First-principles data

EuBr2 (space group Pnnm) / Boltzmann equation in r2SCAN (remark: without scattering by spins) / κ_L anisotropy (max/min) at room temperature from the r²SCAN phonon BTE: 1.30 / minimum over directions of the lattice thermal conductivity κ_l at room temperature from r2SCAN Boltzmann transport: 0.55 W/m·K / average lattice thermal conductivity at room temperature (r2SCAN): 0.645 W/m·K
Mn2ScO6 (space group P-31m) / Boltzmann equation in r2SCAN (remark: without scattering by electrons or spins; metallic, and in good metals electrons carry most of the heat; the lattice part leaves out scattering by electrons, so may be too high) / κ_L anisotropy (max/min) at room temperature from the r²SCAN phonon BTE: 1.63 / minimum over directions of the lattice thermal conductivity κ_l at room temperature from r2SCAN Boltzmann transport: 7.05 W/m·K / average lattice thermal conductivity at room temperature (r2SCAN): 10.0 W/m·K
AgTe2 (space group Pa-3) / Boltzmann equation in r2SCAN (remark: without scattering by electrons; metallic, and in good metals electrons carry most of the heat; the lattice part leaves out scattering by electrons, so may be too high) / κ_L anisotropy (max/min) at room temperature from the r²SCAN phonon BTE: 1.00 / minimum over directions of the lattice thermal conductivity κ_l at room temperature from r2SCAN Boltzmann transport: 0.72 W/m·K / average lattice thermal conductivity at room temperature (r2SCAN): 0.718 W/m·K
MgCd2Te3 (space group Cc) / Boltzmann equation in r2SCAN / κ_L anisotropy (max/min) at room temperature from the r²SCAN phonon BTE: 1.07 / minimum over directions of the lattice thermal conductivity κ_l at room temperature from r2SCAN Boltzmann transport: 3.86 W/m·K / mean relative phonon linewidth at room temperature (BTE, r2SCAN): 1.56 % / average lattice thermal conductivity at room temperature (r2SCAN): 4 W/m·K
Mo2O3 (molybdenum(III) oxide) (space group R-3c) / Boltzmann equation in r2SCAN (remark: without scattering by electrons) / κ_L anisotropy (max/min) at room temperature from the r²SCAN phonon BTE: 1.41 / minimum over directions of the lattice thermal conductivity κ_l at room temperature from r2SCAN Boltzmann transport: 34.46 W/m·K / BTE-calculated mean phonon thermal conductivity κ_ph at room temperature using the r²SCAN functional: 39.13 W/m·K
PdSnF6 (space group R-3) / Boltzmann equation in r2SCAN (remark: without scattering by spins) / κ_L anisotropy (max/min) at room temperature from the r²SCAN phonon BTE: 1.41 / minimum over directions of the lattice thermal conductivity κ_l at room temperature from r2SCAN Boltzmann transport: 4.77 W/m·K / average lattice thermal conductivity at room temperature (r2SCAN): 5.42 W/m·K
GaSiO3 (space group P-31m) / Boltzmann equation in r2SCAN / κ_L anisotropy (max/min) at room temperature from the r²SCAN phonon BTE: 1.66 / minimum over directions of the lattice thermal conductivity κ_l at room temperature from r2SCAN Boltzmann transport: 29.91 W/m·K / mean relative phonon linewidth at room temperature (r2SCAN): 0.7 % / BTE-calculated mean phonon thermal conductivity κ_ph at room temperature using the r²SCAN functional: 43.07 W/m·K
Mg2ZnS3 (space group Cc) / Boltzmann equation in r2SCAN / κ_L anisotropy (max/min) at room temperature from the r²SCAN phonon BTE: 1.20 / minimum over directions of the lattice thermal conductivity κ_l at room temperature from r2SCAN Boltzmann transport: 11.65 W/m·K / mean relative phonon linewidth at room temperature (r2SCAN): 0.9 % / BTE-calculated mean phonon thermal conductivity κ_ph at room temperature using the r²SCAN functional: 12.81 W/m·K
Ag2ZnGeTe4 (space group I-4) / Boltzmann equation in r2SCAN+rVV10 / κ_L anisotropy (max/min) at room temperature from the r²SCAN phonon BTE: 1.05 / minimum over directions of the lattice thermal conductivity κ_l at room temperature from r2SCAN Boltzmann transport: 1.15 W/m·K / r2SCAN+vdW average phonon linewidth-to-frequency ratio at room temperature: 4.0 % / BTE-calculated mean phonon thermal conductivity κ_ph at room temperature using the r²SCAN functional: 1.19 W/m·K
CuIn2AsS2 (space group I-4m2) / Boltzmann equation in r2SCAN (remark: without scattering by electrons) / κ_L anisotropy (max/min) at room temperature from the r²SCAN phonon BTE: 1.42 / minimum over directions of the lattice thermal conductivity κ_l at room temperature from r2SCAN Boltzmann transport: 4.77 W/m·K / BTE-calculated mean phonon thermal conductivity κ_ph at room temperature using the r²SCAN functional: 6.10 W/m·K
SrCaCoN2 (space group C2/m) / Boltzmann equation in r2SCAN (remark: without scattering by spins) / κ_L anisotropy (max/min) at room temperature from the r²SCAN phonon BTE: 1.31 / minimum over directions of the lattice thermal conductivity κ_l at room temperature from r2SCAN Boltzmann transport: 3.96 W/m·K / average lattice thermal conductivity at room temperature (r2SCAN): 4.53 W/m·K
filled skutterudite CeRu4As12 / Boltzmann equation in r2SCAN (remark: without scattering by electrons or spins; metallic, and in good metals electrons carry most of the heat; the lattice part leaves out scattering by electrons, so may be too high) / κ_L anisotropy (max/min) at room temperature from the r²SCAN phonon BTE: 1.00 / minimum over directions of the lattice thermal conductivity κ_l at room temperature from r2SCAN Boltzmann transport: 6.58 W/m·K / average lattice thermal conductivity at room temperature (r2SCAN): 6.58 W/m·K
CdZn4O5 (space group I-4m2) / Boltzmann equation in r2SCAN / κ_L anisotropy (max/min) at room temperature from the r²SCAN phonon BTE: 2.34 / minimum over directions of the lattice thermal conductivity κ_l at room temperature from r2SCAN Boltzmann transport: 8.03 W/m·K / mean relative phonon linewidth at room temperature (r2SCAN): 0.9 % / BTE-calculated mean phonon thermal conductivity κ_ph at room temperature using the r²SCAN functional: 15.20 W/m·K
LaCrTeO6 (space group P-31c) / Boltzmann equation in r2SCAN (remark: without scattering by spins) / κ_L anisotropy (max/min) at room temperature from the r²SCAN phonon BTE: 1.38 / minimum over directions of the lattice thermal conductivity κ_l at room temperature from r2SCAN Boltzmann transport: 6.16 W/m·K / average lattice thermal conductivity at room temperature (r2SCAN): 7.74 W/m·K
CuCd2GaTe4 (space group I-42m) / Boltzmann equation in r2SCAN+rVV10 / κ_L anisotropy (max/min) at room temperature from the r²SCAN phonon BTE: 1.21 / minimum over directions of the lattice thermal conductivity κ_l at room temperature from r2SCAN Boltzmann transport: 3.76 W/m·K / r2SCAN+vdW average phonon linewidth-to-frequency ratio at room temperature: 1.8 % / BTE-calculated mean phonon thermal conductivity κ_ph at room temperature using the r²SCAN functional: 4.28 W/m·K
Lu3Au3Sb4 (space group I-43d) / Boltzmann equation in r2SCAN / κ_L anisotropy (max/min) at room temperature from the r²SCAN phonon BTE: 1.00 / minimum over directions of the lattice thermal conductivity κ_l at room temperature from r2SCAN Boltzmann transport: 0.96 W/m·K / mean relative phonon linewidth at room temperature (r2SCAN): 1.9 % / BTE-calculated mean phonon thermal conductivity κ_ph at room temperature using the r²SCAN functional: 0.96 W/m·K
EuMnSbF (space group P4/nmm) / Boltzmann equation in r2SCAN (remark: without scattering by spins) / κ_L anisotropy (max/min) at room temperature from the r²SCAN phonon BTE: 1.40 / minimum over directions of the lattice thermal conductivity κ_l at room temperature from r2SCAN Boltzmann transport: 2.96 W/m·K / BTE-calculated mean phonon thermal conductivity κ_ph at room temperature using the r²SCAN functional: 3.75 W/m·K
Al2SiS (space group I-42d) / Boltzmann equation in r2SCAN / κ_L anisotropy (max/min) at room temperature from the r²SCAN phonon BTE: 1.02 / minimum over directions of the lattice thermal conductivity κ_l at room temperature from r2SCAN Boltzmann transport: 23.68 W/m·K / mean relative phonon linewidth at room temperature (r2SCAN): 0.9 % / BTE-calculated mean phonon thermal conductivity κ_ph at room temperature using the r²SCAN functional: 23.98 W/m·K
chalcopyrite BeSiAs2 / Boltzmann equation in r2SCAN / κ_L anisotropy (max/min) at room temperature from the r²SCAN phonon BTE: 1.01 / minimum over directions of the lattice thermal conductivity κ_l at room temperature from r2SCAN Boltzmann transport: 123.64 W/m·K / mean relative phonon linewidth at room temperature (r2SCAN): 0.2 % / BTE-calculated mean phonon thermal conductivity κ_ph at room temperature using the r²SCAN functional: 124.00 W/m·K
CuAuTeSe3 (space group P21/m) / Boltzmann equation in r2SCAN (remark: without scattering by electrons) / κ_L anisotropy (max/min) at room temperature from the r²SCAN phonon BTE: 2.97 / minimum over directions of the lattice thermal conductivity κ_l at room temperature from r2SCAN Boltzmann transport: 1.42 W/m·K / BTE-calculated mean phonon thermal conductivity κ_ph at room temperature using the r²SCAN functional: 3.07 W/m·K / r2SCAN orientationally averaged lattice thermal conductivity κ_lat for 50 nm grains at room temperature: 1.5 W/m·K
MgCdSeS (space group P3m1) / Boltzmann equation in r2SCAN+rVV10 / κ_L anisotropy (max/min) at room temperature from the r²SCAN phonon BTE: 1.45 / minimum over directions of the lattice thermal conductivity κ_l at room temperature from r2SCAN Boltzmann transport: 6.96 W/m·K / r2SCAN+vdW average phonon linewidth-to-frequency ratio at room temperature: 1.5 % / BTE-calculated mean phonon thermal conductivity κ_ph at room temperature using the r²SCAN functional: 9.04 W/m·K
Ti2VO5 (space group C2/c) / Boltzmann equation in r2SCAN (remark: without scattering by spins) / κ_L anisotropy (max/min) at room temperature from the r²SCAN phonon BTE: 1.21 / minimum over directions of the lattice thermal conductivity κ_l at room temperature from r2SCAN Boltzmann transport: 8.72 W/m·K / average lattice thermal conductivity at room temperature (r2SCAN): 9.46 W/m·K
CaMg2As2 (space group P-3m1) / Boltzmann equation in r2SCAN+rVV10 / κ_L anisotropy (max/min) at room temperature from the r²SCAN phonon BTE: 1.21 / minimum over directions of the lattice thermal conductivity κ_l at room temperature from r2SCAN Boltzmann transport: 6.42 W/m·K / r2SCAN+vdW average phonon linewidth-to-frequency ratio at room temperature: 1.0 % / BTE-calculated mean phonon thermal conductivity κ_ph at room temperature using the r²SCAN functional: 7.30 W/m·K
Cd3BeTe4 (space group P-43m) / Boltzmann equation in r2SCAN / κ_L anisotropy (max/min) at room temperature from the r²SCAN phonon BTE: 1.00 / minimum over directions of the lattice thermal conductivity κ_l at room temperature from r2SCAN Boltzmann transport: 4.71 W/m·K / mean relative phonon linewidth at room temperature (r2SCAN): 1.2 % / BTE-calculated mean phonon thermal conductivity κ_ph at room temperature using the r²SCAN functional: 4.71 W/m·K